Simulation summary

[HSE06 on r2SCAN geometries] amorphous InGaZnO4 cooled from the melt at 3 K/ps, In atom (bonded to 5 O; to 6 O without the defect; 2.35 Å from the defect) at an O vacancy (charge +2; the missing O was bonded to 3 In; nearest metals In at 2.2 Å, In at 2.3 Å, In at 2.4 Å, Zn at 2.8 Å and Ga at 3.4 Å) (remark: such values missed their lab check, which had only other elements; a learned potential made the glass; includes a lasting rearrangement of the glass): ¹¹⁵In C_Q = -169 MHz